crystal & space group & case & method & result \\
\hline
CaCl2-type VO2 & Pnnm & - & HSEsol & maximum site-projected spin moment 1.027 Bohr magnetons \\
K$_{6}$Si$_{2}$O$_{7}$ & P2$_{1}$/c, No. 14 & at 4 GPa & PBE0@PBE & computed electronic band gap 6.54 eV \\